V2GaB (P63/mmc), in the V2GaC lattice | DFT (r2SCAN) | single-crystal elastic constant C33 350.0 GPa | single-crystal elastic constant C44 166.9 GPa | Voigt-Reuss-Hill Poisson ratio ν_VRH 0.246 | polycrystalline longitudinal sound velocity 7.649 km s⁻¹ | polycrystalline transverse sound velocity 4.441 km s⁻¹ | Debye temperature (elastic) 644.8 K
WFe2Pt (I-4m2) | DFT (PBEsol) | single-crystal elastic constant C33 391.2 GPa | single-crystal elastic constant C44 159.6 GPa | Voigt-Reuss-Hill Poisson ratio ν_VRH 0.302 | polycrystalline longitudinal sound velocity 5.243 km s⁻¹ | polycrystalline transverse sound velocity 2.794 km s⁻¹ | Debye temperature (elastic) 396.2 K
Zr2AlO (P63/mmc), in the Ti2AlO lattice | DFT (r2SCAN) | single-crystal elastic constant C33 479.1 GPa | single-crystal elastic constant C44 211.7 GPa | Voigt-Reuss-Hill Poisson ratio ν_VRH 0.331 | polycrystalline longitudinal sound velocity 8.268 km s⁻¹ | polycrystalline transverse sound velocity 4.160 km s⁻¹ | Debye temperature (elastic) 593.7 K
La2CdZnBi2O2 (P-4m2) | DFT (PBEsol) | single-crystal elastic constant C33 71.74 GPa | single-crystal elastic constant C44 3.75 GPa | Voigt-Reuss-Hill Poisson ratio ν_VRH 0.380
HfNbN (P4/nmm) | DFT (r2SCAN) | single-crystal elastic constant C33 408.6 GPa | single-crystal elastic constant C44 117.2 GPa | Voigt-Reuss-Hill Poisson ratio ν_VRH 0.269 | polycrystalline longitudinal sound velocity 5.821 km s⁻¹ | polycrystalline transverse sound velocity 3.273 km s⁻¹ | Debye temperature (elastic) 449.3 K
TaW3S7Te (P3m1) | r2SCAN+D3(BJ) | single-crystal elastic constant C33 55.49 GPa | single-crystal elastic constant C44 14.01 GPa | Voigt-Reuss-Hill Poisson ratio ν_VRH 0.229
LiRhSe2 (P-3m1), at 4 GPa | DFT (PBEsol) | single-crystal elastic constant C33 83.76 GPa | single-crystal elastic constant C44 47.68 GPa | Voigt-Reuss-Hill Poisson ratio ν_VRH 0.274 | polycrystalline longitudinal sound velocity 4.557 km s⁻¹ | polycrystalline transverse sound velocity 2.543 km s⁻¹ | Debye temperature (elastic) 331.4 K
K2CuAuC4 (P4/mmm) | DFT (LDA) | single-crystal elastic constant C33 470.1 GPa | single-crystal elastic constant C44 1.35 GPa | Voigt-Reuss-Hill Poisson ratio ν_VRH 0.314
Mg4AgAl3 (P4/mmm) | DFT (r2SCAN) | single-crystal elastic constant C33 103.1 GPa | single-crystal elastic constant C44 35.66 GPa | Voigt-Reuss-Hill Poisson ratio ν_VRH 0.270 | polycrystalline longitudinal sound velocity 5.794 km s⁻¹ | polycrystalline transverse sound velocity 3.255 km s⁻¹ | Debye temperature (elastic) 406.2 K
NiVSb2 (P63/mmc) | hybrid DFT (HSE06) | single-crystal elastic constant C33 205.5 GPa | single-crystal elastic constant C44 96.18 GPa | Voigt-Reuss-Hill Poisson ratio ν_VRH 0.291 | polycrystalline longitudinal sound velocity 5.061 km s⁻¹ | polycrystalline transverse sound velocity 2.746 km s⁻¹ | Debye temperature (elastic) 348.7 K
AsAt3 (R-3) | vdW-DF2 | single-crystal elastic constant C33 10.39 GPa | single-crystal elastic constant C44 4.36 GPa | Voigt-Reuss-Hill Poisson ratio ν_VRH 0.247
Sc3SnO2 (P63/mmc), in the Sc3SnN2 lattice | DFT (r2SCAN) | single-crystal elastic constant C33 206.2 GPa | single-crystal elastic constant C44 79.70 GPa | Voigt-Reuss-Hill Poisson ratio ν_VRH 0.239 | polycrystalline longitudinal sound velocity 6.442 km s⁻¹ | polycrystalline transverse sound velocity 3.770 km s⁻¹ | Debye temperature (elastic) 504.7 K